First-principles data

We ran r2SCAN on dizirconium silicide (Zr2Si) (space group Pnma, #62) (biaxial ε_∥ = +1.2%, (001) plane) and found that its calculated band gap is 0.00 eV. As measured, unstrained Zr2Si (tetragonal, I4/mcm) has a band gap of 0 eV (metallic, no gap).
We ran r2SCAN on Au2CdGeS4 (space group Pmn21, #31) (biaxial ε_∥ = +1.6%, (100) plane) (remark: doubtful) and found that its orientationally averaged effective hole mass (harmonic average) is 0.757 m_e.
We ran WC on Pb4SSe2Te (space group Cmmm, #65) (remark: doubtful: it includes the strain energy of another functional's geometry) and found that its E − E(P2/m ordering) is -16.58 meV/atom.
When MgScRhPt (space group P-42m) is calculated with PBEsol (remark: doubtful), the E − E(F-43m ordering) is -9.854 meV/atom.
When Zr3NiO (space group Cmcm, #63) (uniaxial strain ∥ [100]: -0.5%) is calculated with r2SCAN, the density of states within about 0.2 eV of the Fermi energy is 0.661 states/eV per atom, the E(ε) − E(0) is 0.309 meV/atom and the stress along the uniaxial loading direction (positive for tension) is -1.142 GPa.
We ran rVV10 on AsSeF (space group P21, #4) and found that its bulk modulus K is 21 GPa.
We ran HSE06 on SrZnO2 (space group R-3m) (-2% biaxial strain in the (10-10) plane) and found that its lattice parameter a is 3.865 Å, its cell length c is 17.66 Å, its calculated density is 4.122 g/cc, its mean nearest-neighbour (NN) spacing is 1.933 Å, its minimum first-shell coordination distance d_min of O is 1.743 Å and its distance from O to its farthest first-shell neighbor is 1.743 Å.
When Cs2LiInCl6 (space group Fm-3m, #225) is calculated with PBEsol, the Poisson's ratio (Voigt–Reuss–Hill average) is 0.268, the speed of sound (longitudinal, polycrystalline) is 3.382 km s⁻¹, the polycrystalline transverse sound velocity is 1.903 km s⁻¹ and the θ_D from elastic constants is 211.0 K.
We ran r2SCAN on Mg6Te5Se (space group C2/m, #12) (uniaxial strain ∥ [010]: -1.2%) and found that its orientationally averaged effective hole mass (harmonic average) is 0.359 m_e, its E(ε) − E(0) is 1.019 meV/atom and its stress along the uniaxial loading direction (positive for tension) is -1.081 GPa.
When C2CdN2Se2 (space group P21/c, #14) is calculated with rVV10, the calculated band gap is 2.25 eV.
We ran PBEsol on La4Si2O (space group I4/mmm, #139) and found that its atomic volume is 25.8 A^3/atom.
When Ba2ZnO3 (space group P-3m1, #164) is calculated with PBEsol, the calculated density is 6.559 g/cc, the mean nearest-neighbour (NN) spacing is 2.494 Å, the lattice parameter a is 3.615 Å, the cell length c is 8.683 Å and the mean bond length between the Ba site and its 6 nearest neighbours is 2.656 Å.